First-principles data

Within HSE06, Pb$_5$SnS$_3$Te$_3$ in P3m1 (-2.4% uniaxial strain along [0001]) is found to have a calculated band gap of 0.65 eV.
Cs2NaNF6 in Fm-3m (at 6 GPa) was studied in PBEsol, where its calculated band gap equals 2.90 eV.
ScIrCoSi in F-43m was studied in r²SCAN+rVV10, where its calculated band gap equals 0.00 eV.
Au$_5$Ge in R32 was studied in WC, where its calculated band gap equals 0.00 eV.